Calculated properties

| Formula | Space group | Theory | Result |
|---|---|---|---|
| CaSeO4 | Cmce | DFT (r2SCAN) | phonon frequency ω of the mode with the highest Raman intensity 868 cm-1; percentage share of the strongest Raman line in the spectrum's area 42; absolute Raman scattering efficiency of the strongest line 190 ×10⁻⁹ per cm per sr; total Raman scattering efficiency 460 ×10⁻⁹ per cm per sr; mean optical dielectric constant 2.84 |
| Hf<sub>2</sub>Ni | I4/mcm | PBEsol + SOC | ρ (I ∥ a) at room temperature 200 micro-ohm cm; ρ (I ∥ c) at room temperature 120 micro-ohm cm |